| crystal | case | theory | remark | initial-state Zn 1s core-level binding energy shift relative to the Zn average in the defect-free film [eV] | Zn 1s binding energy shift without final-state effects, relative to the same atom in the absence of the defect [eV] |
|---|---|---|---|---|---|
| amorphous InGaZnO4 of low density (5.24 g/cm³) | Zn atom (with a share of the trapped electrons; neighbours O at 1.93 and 1.96 Å; nearest metal In at 2.60 Å; 1.67 Å from the defect) at an O vacancy (charge 0; the missing O was bonded to 1 In, 1 Ga and 1 Zn; nearest metals Zn at 1.7 Å, In at 1.7 Å, Ga at 2.8 Å, In at 3.1 Å and Ga at 3.3 Å) | r2SCAN | not checked against measurements; a learned potential made the glass; with the core hole its sign may differ | 0.75 | 0.98 |